With rev-vdW-DF2, we obtain for the step Si2H6* + F* → SiH3SiH2* + HF* on Mo3Si(110) with Si termination (remark: this method missed its lab check; an adsorbate has partly split) a ΔE‡ from the separately adsorbed reactants of 1.26 eV.
With DD-RSH-CAM, we obtain for In on Ta's site in B-Ta2O5 (space group C2/c) a nearest-neighbor In-O distance (charge state 0) of 2.00 Å, an In dopant offset from the lattice site at q = 0 of 0.28 Å, a nearest-neighbor In-O distance (charge state -1) of 2.06 Å, an In dopant offset from the lattice site at q = -1 of 0.14 Å, a nearest-neighbor In-O distance (charge state -2) of 2.03 Å and an In dopant offset from the lattice site at q = -2 of 0.05 Å.
With PBE0-D3(BJ)//ωB97X-D3(BJ), we obtain for the gas-phase dissociation HiPr-amd → CH3CHNHC(CH3)NCH(CH3)2 + CH3 (parent molecule: N,N'-diisopropylacetamidine) (remark: not checked against measurements) a 0 K bond dissociation energy of 3.32 eV.
Calculations on the reaction O-H* + O-AlMe2* → (O)2AlMe* + CH4 (later ligand exchange; following O-H* + AlMe3 → O-AlMe2* + CH4; the grafted Al is bonded to one O and one OH of the surface) on hydroxylated alpha-Al2O3 (0001) surface with 15.3 bridging OH groups per square nanometre (cell cross-section 1.37 nm² parallel to the surface) with transition-state theory on HSE06-D3(BJ)//r2SCAN+rVV10 (remark: r2SCAN+rVV10 missed its lab check on barriers) yield a lg(k/s⁻¹) at 100 °C of 3.8, a lg(k/s⁻¹) at 200 °C of 5.8, a lg(k/s⁻¹) at 300 °C of 7.0 and a lg(k/s⁻¹) at 400 °C of 8.0.
With HSE06 on r2SCAN geometries, we obtain for an O atom (bonded to 2 In and 1 Zn; to 2 In and 2 Zn without the defect; 2.99 Å from the defect) at an O vacancy (charge +2; the missing O was bonded to 1 In and 2 Ga; nearest metals In at 2.3 Å, Ga at 2.5 Å, Zn at 2.9 Å, Ga at 3.1 Å and Ga at 3.5 Å) in amorphous InGaZnO4 with a low mass density of 5.53 g cm⁻³ (remark: such values missed their lab check; a learned potential made the glass) a C_Q(¹⁷O) of -5.50 MHz.
With DD-r2SCAN, we obtain for Al replacing Y adjacent to a H interstitial (Al(Y)–H(i)) in bixbyite yttrium oxide (charge-state-specific ground-state geometry) (remark: the supercell may bias an open shell's anisotropy; not checked against measurements) a P_min (q = +2, E_F at VBM), lowest principal value of the elastic dipole tensor P_ij (P > 0 for expansion) of -9.7 eV, an intermediate principal value of the elastic dipole tensor (positive = expansive) for charge state +2, Fermi level at the VBM of -7.9 eV and a most positive principal value of the elastic dipole tensor for charge state +2, Fermi level pinned at the VBM (positive for an expansive defect) of 2.7 eV.
Calculations on [In(C2H3N3)(OH)(H2O)4]²⁺ dissolved in water (octahedral, singlet, ligand bound by 1 ring N, protonated at ring N; ligand, in any protonation state: 1,2,3-triazole) with B3LYP-D4/C-PCM with no outer waters yield an In–N_ring bond distance of 2.242 Å, a r(In-OH) of 2.048 Å and an indium–water bond length of 2.258 Å.
With r2SCAN, we obtain for an extra K atom in amorphous GeO2 (charge +1, mean over cells) (remark: a learned potential made the glass) a Bader charge of K at the migration saddle point of 0.90 e, a total magnetic moment at the transition state of migration of 0 Bohr magnetons, a distance from K to its nearest atom at the transition state of migration of 2.59 Å and a host strain energy at the saddle point of the hop of 0.54 eV.